Simulation summary

With r²SCAN, we obtain for ScSiO₂(PO₄) (space group #1) (remark: without LO-TO splitting) a highest Γ-point phonon frequency of 1144 1/cm.
Calculations on Tl₂ZnGeTe₄ (space group #121) with r2SCAN+rVV10 (remark: without LO-TO splitting) yield a highest Γ-point phonon frequency of 229 1/cm.